Simulation summary

[PBEsol] ordered Mg0.4Zn0.3Cd0.3Se0.8Te0.2 (Cm, monoclinic): density ρ = 4.696 g/cc, mean nearest-neighbor separation = 2.541 Å, lattice parameter a = 34.75 Å, unit-cell edge length b = 4.218 Å, c = 7.337 Å, angle β between the conventional lattice vectors a and c = 93.70 °
[r2SCAN] Ta3TiRu4 (Im-3m, cubic): density ρ = 13.36 g/cc, mean nearest-neighbor separation = 2.718 Å, lattice parameter a = 6.277 Å, average nearest-neighbor distance around Ti (CN = 8) = 2.718 Å, average nearest-neighbor distance around Ta (CN = 8) = 2.718 Å
[PBEsol] Ca2SiTe4 (Cmmm, orthorhombic): density ρ = 4.438 g/cc, mean nearest-neighbor separation = 2.860 Å, lattice parameter a = 9.302 Å, unit-cell edge length b = 12.43 Å, c = 4.003 Å, average distance between each Te atom and its closest neighbour = 2.770 Å
[HSE06] Zr3Pt2NiGe3 (Imm2, orthorhombic): density ρ = 9.378 g/cc, mean nearest-neighbor separation = 2.578 Å, lattice parameter a = 4.278 Å, unit-cell edge length b = 12.82 Å, c = 6.071 Å, average nearest-neighbor distance around Zr (CN = 10) = 2.866 Å
[PBEsol] Ti6TaMoCu4 (I4/mmm): density ρ = 7.692 g/cc, mean nearest-neighbor separation = 2.663 Å, lattice parameter a = 4.449 Å, c = 17.85 Å, average nearest-neighbor distance around Mo (CN = 8) = 2.692 Å, average nearest-neighbor distance around Ta (CN = 8) = 2.692 Å
[HSE06] BaCaZnNSb (P21/m): density ρ = 4.964 g/cc, mean nearest-neighbor separation = 2.314 Å, lattice parameter a = 7.162 Å, unit-cell edge length b = 4.207 Å, c = 8.825 Å, angle β between the conventional lattice vectors a and c = 107.8 °
[PBEsol] NiPtLi12 (P2/m): density ρ = 2.564 g/cc, mean nearest-neighbor separation = 2.519 Å, lattice parameter a = 6.981 Å, unit-cell edge length b = 4.416 Å, c = 7.618 Å, angle β between the conventional lattice vectors a and c = 111.6 °
[HSE06] Si4As3NO2 (P1, triclinic): density ρ = 3.534 g/cc, mean nearest-neighbor separation = 1.860 Å, lattice parameter a = 5.523 Å, unit-cell edge length b = 5.827 Å, c = 6.197 Å, average nearest-neighbor distance around N (CN = 3) = 1.766 Å
[r2SCAN] AlVO4 (Cmcm): density ρ = 3.647 g/cc, mean nearest-neighbor separation = 1.739 Å, lattice parameter a = 5.498 Å, unit-cell edge length b = 8.070 Å, c = 5.825 Å, average nearest-neighbor distance around Al (CN = 6) = 1.914 Å
[r2SCAN] Sr2TaNbO7 (Amm2, orthorhombic): density ρ = 6.027 g/cc, mean nearest-neighbor separation = 2.045 Å, lattice parameter a = 5.712 Å, unit-cell edge length b = 3.966 Å, c = 27.29 Å, average nearest-neighbor distance around Ta (CN = 6) = 2.000 Å
[r2SCAN] Nb2MoGe2 (P4/mbm, tetragonal): density ρ = 8.742 g/cc, mean nearest-neighbor separation = 2.596 Å, lattice parameter a = 6.716 Å, c = 3.596 Å, average nearest-neighbor distance around Ge (CN = 9) = 2.652 Å
[r2SCAN] Sc2Pd2Pt2Zn3 (Cm, monoclinic): density ρ = 10.53 g/cc, mean nearest-neighbor separation = 2.665 Å, lattice parameter a = 8.463 Å, unit-cell edge length b = 4.108 Å, c = 8.312 Å, angle β between the conventional lattice vectors a and c = 103.9 °